First-principles data

Crystal, Space group, Case, Theory, Remark, ¹⁷⁷Hf HFC principal value Aii (lowest in magnitude) [MHz], ¹⁷⁷Hf principal hyperfine coupling constant (middle by magnitude) [MHz], Largest-magnitude principal value of the ¹⁷⁷Hf hyperfine tensor [MHz]
monoclinic HfO2, P21/c, "S on O's site next to W on Hf's site, charge -1, spin 3/2, on the O site with 3 Hf at a mean 2.08 Å, about C1 symmetry, nucleus: Hf with 7 O at 1.99 to 2.28 Å, 3.84 Å from the atom with the most spin", HSE, hardly checked against measurements for such a metal; the isotropic part lacks core polarization, 4.47, 5.41, 5.66